Computed values

According to PBEsol, TaW5 [C2/m] has a bulk modulus B of 304 GPa.
At the MACE-MPA-0 (machine-learned potential) level, Mn2Ag [I4/mmm] (remark: not the ground state) shows a bulk modulus B of 79 GPa.